Calculated properties

Compound, Space group, Case, Theory, Spin-up minus spin-down electron count in the atom's Voronoi cell [electrons], d-orbital spin population in the atom's PAW sphere [electrons]
monoclinic HfO₂, P2₁/c, "tungsten–hydrogen complex (W_Hf–Hᵢ), charge 0, spin 1/2, about C1 symmetry, nucleus: Hf with 7 O at 2.06 to 2.25 Å, 3.5 Å from the atom with the most spin", HSE06 hybrid DFT, 0.002, 0.002